Computed values

With SCAN, we obtain for CoPt$_{7}$ (space group Fm$\bar{3}$m) a density of states within about 0.4 eV of the Fermi level of 1.287 states/eV per atom, a spin polarisation near the Fermi level of -32.66 % and a largest spin moment on one atom of 2.351 μB.
Calculations on silicon at the germanium position in Fe$_{6}$BGe$_{2}$ (space group P$\bar{6}$2m) (1 in 6) with r2SCAN+rVV10 yield a density of states within about 0.4 eV of the Fermi level of 0.440 states/eV per atom, a spin polarisation near the Fermi level of -61.72 %, a net spin moment of the cell of 40.92 μB and a largest spin moment on one atom of 2.542 μB.
Calculations on arsenic at the iron position in tetragonal Fe$_{2}$B (1 in 16) with PBEsol yield a density of states within about 0.4 eV of the Fermi level of 0.858 states/eV per atom, a spin polarisation near the Fermi level of -9.92 %, a net spin moment of the cell of 22.82 μB and a largest spin moment on one atom of 1.797 μB.
With PBEsol, we obtain for Ir substituting for Co in VCo2Ga (space group Fm-3m) (12.5% Ir) (remark: doubtful: the average over energy may be far from the value at the Fermi level itself, and can even change the other way) a density of states within about 0.4 eV of the Fermi level of 0.780 states/eV per atom.
With r2SCAN, we obtain for platinum at the copper position in AgCuIn$_{4}$ (space group Fmmm) (1 in 4) (remark: doubtful: the average over energy may be far from the value at the Fermi level itself, and can even change the other way) a density of states within about 0.4 eV of the Fermi level of 0.353 states/eV per atom.
With r2SCAN, we obtain for TiMo$_{2}$TaSi$_{4}$ (space group Pmm2) a density of states within about 0.4 eV of the Fermi level of 0.439 states/eV per atom.
Calculations on ZrAuGaSn (space group Pmmm) with optPBE-vdW yield a density of states within about 0.4 eV of the Fermi level of 0.454 states/eV per atom.
Calculations on hafnium at the tantalum position in Ta$_{3}$Ni (space group Pm$\bar{3}$n) (1 in 24) with WC yield a density of states within about 0.4 eV of the Fermi level of 0.961 states/eV per atom.
With PBEsol, we obtain for scandium at the zirconium position in Hf$_{3}$Zr$_{3}$FeBi$_{2}$ (space group P31m) (1 in 9) a density of states within about 0.4 eV of the Fermi level of 0.901 states/eV per atom.
With HSEsol, we obtain for AgSbSe$_{3}$ (space group C2/m) a density of states within about 0.4 eV of the Fermi level of 0.369 states/eV per atom.
Calculations on a neutral magnesium monovacancy in Ca$_{4}$MgSn$_{3}$ (space group C2/c) (32-atom cell) with HSE03 yield a density of states within about 0.4 eV of the Fermi level of 0.632 states/eV per atom.
With HSE06, we obtain for Co2AuTe4 (space group I41/amd) a density of states within about 0.4 eV of the Fermi level of 0.259 states/eV per atom.
With r2SCAN, we obtain for neutral vanadium on the titanium site in TiVFeCo (space group F$\bar{4}$3m) (32-atom cell) (remark: doubtful) a density of states within about 0.4 eV of the Fermi level of 0.774 states/eV per atom, a spin polarisation near the Fermi level of 51.82 %, a net spin moment of the cell of 14.98 μB and a largest spin moment on one atom of 1.713 μB.
Calculations on paramontroseite VO$_{2}$ with WC yield a density of states within about 0.4 eV of the Fermi level of 0.496 states/eV per atom, a spin polarisation near the Fermi level of 94.30 % and a largest spin moment on one atom of 1.012 μB.
Calculations on V$_{5}$Mo (space group P$\bar{3}$m1) with HSE06 yield a density of states within about 0.4 eV of the Fermi level of 0.961 states/eV per atom.
With HSEsol, we obtain for a neutral selenium monovacancy (site 4 of 4) in TaPt$_{3}$S$_{4}$Se$_{4}$ (space group P3m1) (36-atom cell) a density of states within about 0.4 eV of the Fermi level of 0.258 states/eV per atom.